formula, symmetry, case, method, remark, result
cubic GaP, -, "Pd substituting for Ga, minimum-energy configuration at every charge state", HSE06, the spin is unsure; not checked against measurements, "ΔEf (q = 0) at a hydrostatic volume change ΔV/V0 = -1.5% -6 meV; ΔEf (q = 0) at a hydrostatic volume change ΔV/V0 = +1.5% 5 meV; formation energy relative to the unstrained crystal at -2% biaxial strain in the (001) plane, most stable orientation, defect charge 0 -18 meV; formation energy relative to the unstrained crystal at +2% biaxial strain in the (001) plane, most stable orientation, defect charge 0 1 meV; formation energy at -1% strain under [110] uniaxial stress relative to the unstrained crystal, charge state 0, energetically most favourable orientation -3 meV; formation energy at +1% strain under [110] uniaxial stress relative to the unstrained crystal, charge state 0, energetically most favourable orientation 1 meV"
bixbyite In₂O₃, "Ia3̄, No. 206", "F substituting for O neighboring Zn substituting for In, minimum-energy configuration at every charge state", HSE06, the supercell may bias an open shell's anisotropy; not checked against measurements, "E_f(strained) − E_f(unstrained) for q = +1 at EF = E_VBM, hydrostatic ΔV/V0 = -1.5% -40 meV; E_f(strained) − E_f(unstrained) for q = +1 at EF = E_VBM, hydrostatic ΔV/V0 = +1.5% 32 meV; formation energy relative to the unstrained crystal at -2% biaxial strain in the (001) plane, most stable orientation, defect charge +1, Fermi energy at the valence band edge -140 meV; formation energy relative to the unstrained crystal at +2% biaxial strain in the (001) plane, most stable orientation, defect charge +1, Fermi energy at the valence band edge -24 meV; change in defect formation energy at -1% strain under uniaxial stress along [110] for charge state +1, most favorable orientation, Fermi level at the VBM -62 meV; change in defect formation energy at +1% strain under uniaxial stress along [110] for charge state +1, most favorable orientation, Fermi level at the VBM -17 meV"
w-AlN, -, "Be substituting for Al neighboring a missing Al atom, minimum-energy configuration at every charge state", HSE06, the spin is unsure; not checked against measurements, "E_f(strained) − E_f(unstrained) for q = -1 at EF = E_VBM, hydrostatic ΔV/V0 = -1.5% -12 meV; E_f(strained) − E_f(unstrained) for q = -1 at EF = E_VBM, hydrostatic ΔV/V0 = +1.5% -9 meV; change in defect formation energy at -2% biaxial strain in the (001) plane for charge state -1, with the Fermi level at the VBM 120 meV; change in defect formation energy at +2% biaxial strain in the (001) plane for charge state -1, with the Fermi level at the VBM -284 meV; change in defect formation energy at -1% strain under uniaxial stress along [100] for charge state -1, most favorable orientation, Fermi level at the VBM 19 meV; change in defect formation energy at +1% strain under uniaxial stress along [100] for charge state -1, most favorable orientation, Fermi level at the VBM -64 meV"
C, "Fd3̄m, No. 227", "Be substitutional neighboring a Ge substitutional, minimum-energy configuration at every charge state", HSE06, -, "E_f(strained) − E_f(unstrained) for q = -1 at EF = E_VBM, hydrostatic ΔV/V0 = -1.5% 580 meV; E_f(strained) − E_f(unstrained) for q = -1 at EF = E_VBM, hydrostatic ΔV/V0 = +1.5% -571 meV; formation energy relative to the unstrained crystal at -2% biaxial strain in the (001) plane, most stable orientation, defect charge -1, Fermi energy at the valence band edge 1196 meV; formation energy relative to the unstrained crystal at +2% biaxial strain in the (001) plane, most stable orientation, defect charge -1, Fermi energy at the valence band edge -1610 meV; change in defect formation energy at -1% strain under uniaxial stress along [110] for charge state -1, most favorable orientation, Fermi level at the VBM 206 meV; change in defect formation energy at +1% strain under uniaxial stress along [110] for charge state -1, most favorable orientation, Fermi level at the VBM -466 meV"
m-ZrO₂, -, "Ge substituting for Zr neighboring N substituting for O, minimum-energy configuration at every charge state", HSE06, not checked against measurements, "E_f(strained) − E_f(unstrained) for q = +3 at EF = E_VBM, hydrostatic ΔV/V0 = -1.5% 29 meV; E_f(strained) − E_f(unstrained) for q = +3 at EF = E_VBM, hydrostatic ΔV/V0 = +1.5% -75 meV; change in defect formation energy at -2% biaxial strain in the (001) plane for charge state +3, with the Fermi level at the VBM -60 meV; change in defect formation energy at +2% biaxial strain in the (001) plane for charge state +3, with the Fermi level at the VBM -210 meV; formation energy change ΔE_form at the VBM for defect charge +3 (uniaxial stress ∥ [100], -1% strain) 9 meV; formation energy change ΔE_form at the VBM for defect charge +3 (uniaxial stress ∥ [100], +1% strain) -27 meV"
β-Ga₂O₃, -, "Fe substituting for Ga neighboring Sn substituting for Ga, minimum-energy configuration at every charge state", HSE06, the supercell may bias an open shell's anisotropy; not checked against measurements, "E_f(strained) − E_f(unstrained) for q = +1 at EF = E_VBM, hydrostatic ΔV/V0 = -1.5% 137 meV; E_f(strained) − E_f(unstrained) for q = +1 at EF = E_VBM, hydrostatic ΔV/V0 = +1.5% -134 meV; change in defect formation energy at -2% biaxial strain in the (001) plane for charge state +1, with the Fermi level at the VBM 252 meV; change in defect formation energy at +2% biaxial strain in the (001) plane for charge state +1, with the Fermi level at the VBM -156 meV; formation energy change ΔE_form at the VBM for defect charge +1 (uniaxial stress ∥ [100], -1% strain) 22 meV; formation energy change ΔE_form at the VBM for defect charge +1 (uniaxial stress ∥ [100], +1% strain) -20 meV"
sinoite (Si₂N₂O), -, "N antisite on the O site neighboring a missing O atom, minimum-energy configuration at every charge state", HSE06, the supercell may bias an open shell's anisotropy; not checked against measurements, "ΔEf (q = 0) at a hydrostatic volume change ΔV/V0 = -1.5% -78 meV; change in defect formation energy at -2% biaxial strain in the (001) plane for charge state 0 -313 meV; change in defect formation energy at -1% strain under uniaxial stress along [100], charge state 0 -137 meV"
wurtzite GaN, "P6₃mc, No. 186", "Mn substituting for Ga neighboring a Be interstitial defect, minimum-energy configuration at every charge state", HSE06, the pair may not be bound; not checked against measurements, "E_f(strained) − E_f(unstrained) for q = +3 at EF = E_VBM, hydrostatic ΔV/V0 = -1.5% 149 meV; E_f(strained) − E_f(unstrained) for q = +3 at EF = E_VBM, hydrostatic ΔV/V0 = +1.5% -148 meV; change in defect formation energy at -2% biaxial strain in the (001) plane for charge state +3, with the Fermi level at the VBM 443 meV; change in defect formation energy at -1% strain under uniaxial stress along [100] for charge state +3, most favorable orientation, Fermi level at the VBM 148 meV; change in defect formation energy at +1% strain under uniaxial stress along [100] for charge state +3, most favorable orientation, Fermi level at the VBM 12 meV"
zinc-blende SiGe, "F4̄3m, No. 216", "Fe substituting for Si, alloy with ordered site occupancies, energetically preferred defect structure taken separately for each charge", HSE06, the spin is unsure; not checked against measurements, "ΔEf (q = 0) at a hydrostatic volume change ΔV/V0 = -1.5% 26 meV; ΔEf (q = 0) at a hydrostatic volume change ΔV/V0 = +1.5% -28 meV; formation energy relative to the unstrained crystal at -2% biaxial strain in the (001) plane, most stable orientation, defect charge 0 -82 meV; formation energy relative to the unstrained crystal at +2% biaxial strain in the (001) plane, most stable orientation, defect charge 0 -185 meV; formation energy at -1% strain under [110] uniaxial stress relative to the unstrained crystal, charge state 0, energetically most favourable orientation -59 meV; formation energy at +1% strain under [110] uniaxial stress relative to the unstrained crystal, charge state 0, energetically most favourable orientation -42 meV"
diamond-cubic Ge, "Fd3̄m, No. 227", "Bi substitutional neighboring a monovacancy, minimum-energy configuration at every charge state", HSE06, the spin is unsure, "E_f(strained) − E_f(unstrained) for q = -1 at EF = E_VBM, hydrostatic ΔV/V0 = -1.5% -40 meV; E_f(strained) − E_f(unstrained) for q = -1 at EF = E_VBM, hydrostatic ΔV/V0 = +1.5% 25 meV; formation energy relative to the unstrained crystal at -2% biaxial strain in the (001) plane, most stable orientation, defect charge -1, Fermi energy at the valence band edge -291 meV; formation energy relative to the unstrained crystal at +2% biaxial strain in the (001) plane, most stable orientation, defect charge -1, Fermi energy at the valence band edge -211 meV; change in defect formation energy at -1% strain under uniaxial stress along [110] for charge state -1, most favorable orientation, Fermi level at the VBM -104 meV; change in defect formation energy at +1% strain under uniaxial stress along [110] for charge state -1, most favorable orientation, Fermi level at the VBM -50 meV"